Calculated properties

crystal  space group  case  theory  remark  result
gas-phase reaction YCl3 + H2O → YCl2(OH) + HCl  -  -  CCSD(T)//PBE0-D3(BJ)  not checked against measurements  molar enthalpy of reaction, Δ_rH_m, at 298 K 35.7 kJ/mol
dehydrated a-SiO2 surface carrying free OH groups (1.4 per nm²) alongside strained, exposed Si atoms  -  C atom (in C6H16HfN2; bonded to 3 H and N; C-N 1.47 Å) of reacted Hf(NEtMe)4 (split into C6H16HfN2 (on O and Si) and 2 × C3H8N (on Si)), θ = 0.69 nm⁻²  r2SCAN ΔSCF on r2SCAN+rVV10 geometries  not checked against measurements; one small patch, and a learned potential made the glass; the surface is metastable, as it has a lower form; other products may be lower  C 1s BE shift with respect to C attached to 3 H and one N in gas-phase tetrakis(ethylmethylamino)hafnium -0.11 eV; C 1s binding energy shift excluding final-state screening, with respect to C bonded to 3 H and N in gas-phase TEMAHf 0.56 eV; final-state component of ΔBE(C 1s) vs. C bound to 3 H and N in Hf(NEtMe)4(g) -0.67 eV
the gas-phase reaction Ru(C2H5)Cp(CO)2 + SiH(OSiH3)3 → Ru(Si(OSiH3)3)Cp(CO)2 + C2H6  -  second reactant: a molecular model of a hydride; surface modeled: silica  ωB97M-V//ωB97X-D3(BJ)  not checked against measurements; part of the path wasn't followed, so the barrier may be higher; a far lower saddle may exist  enthalpy of the singlet transition state relative to the separated reactants at 298 K 114.2 kJ/mol
gaseous SnF3(NH2)⁻  -  doublet, anion of: amidotrifluorotin  ωB97X-D3(BJ)  -  shortest central atom–ligand distance d(Sn–F) 1.962 Å; longest Sn(center)–F(ligand) distance 2.043 Å; tin–nitrogen distance 2.046 Å; smallest angle between two Sn–F bonds at the same Sn atom 95 deg; max. bond angle F-Sn-F 167 deg; smallest fluorine–tin–nitrogen angle 92 deg
polar orthorhombic (Pca21) ZrO2 with Nb on 12.5% of the cation sites and N on 6.25% of the anion sites  -  zero pressure, one Zr28Nb4O60N4 SQS  LDA  not checked against measurements  orientationally averaged ε_∞ 6.01
clean Au(111)  -  ordered monolayer of the thiol C8H18S (R-SH → RS* + ½ H2, R = octyl)  optB88-vdW on rev-vdW-DF2 geometries  this kind of calculation missed its lab check; without the metal adatoms that real thiolates bind; without the herringbone reconstruction  packing density with the lowest energy per molecule among 3.92, 4.58 and 5.49 4.58 molecules/nm²
substitutional Sn atom in the top layer of Mo(110)  -  -  r2SCAN+rVV10 on rescaled rev-vdW-DF2 geometries  the same calculation in rev-vdW-DF2 missed its lab check on pure metals  substitution energy referenced to solid α-Sn and solid Mo -1.81 eV; segregation energy relative to the equivalent site 4.4 Å below the surface (negative if this site is favored) -2.36 eV
gas-phase reaction NbCl4(NHMe) → NbCl4 + NHMe  -  -  PBE0-D3(BJ)  not checked against measurements  ΔH_diss(298 K) of the bond 247.5 kJ/mol; molar reaction entropy Δ_rS_m at 298 K and 1 bar 174 J/(mol K)
V_O with added H near the a-SiO2/a-InGaZnO4 interface (model 2)  -  2.1 angstroms inside the InGaZnO4 (amorphous) from interface 2  HSE06  one site in one model; shallow levels aren't counted; the passivant doesn't stay bonded at the defect; its depth differs with its charge  equilibrium charge state over the entire bandgap of amorphous InGaZnO4 3 e
supported Co_4 cluster on 1L HfS2 (1T polytype)  -  most stable structure located, not reacted with the substrate  rev-vdW-DF2  the same calculation in r2SCAN+rVV10 missed its lab check; the flat form isn't level  E_b = [n E_adatom/slab − E_cluster/slab − (n − 1) E_slab]/n -0.04 eV; E_f/atom, referenced to the bulk metal 1.22 eV; per-atom atomisation energy of the adsorbed cluster into gas-phase atoms, leaving the clean slab 3.95 eV
NiSi2  Fm-3m  free-standing 1.71 nm thick (110) film, 9 atomic layers  RPBE on rescaled r2SCAN geometries  this method missed its lab check on elements' work functions  work function Φ 4.50 eV
fluorite-type CoSi2  Fm-3m  B migration by the vacancy mechanism, path: the lowest for long-range travel, on Si's site, paired with a vacancy of Si  PBEsol  a rival form or path lies close; not checked against measurements  migration volume ΔV_m = ∂E_m/∂P 2.1 Å³; lowest slope of migration energy vs. tensile biaxial strain in the (001) plane among hop orientations -89 meV/%; biaxial strain sensitivity of the activation energy for migration, (001) plane, tension positive, signed maximum over orientations 22 meV/%; min. dE_m/dε over orientations (uniaxial stress ∥ [100], tensile ε > 0) -32 meV/%; highest change in migration barrier per unit tensile strain over all orientations, uniaxial stress along [100] 37 meV/%